Calculated properties

Task: estimate the r²SCAN ΔSCF on r²SCAN+rVV10 geometries result for an N atom (bonded to 2 H and N, and to Hf of the surface; donating an H bond to O) of intact adsorbed N2H4 on hydroxylated ($\bar{1}$11) surface of monoclinic HfO$_2$ with 2.3 terminal and 2.3 bridging OH groups per nm² (θ = 0.76 nm⁻²) (remark: its lab check passed, but had no case like this).
Answer: N 1s binding energy (referenced to the vacuum level of the adsorbate-free surface, calibrated to one measured line) 405.63 eV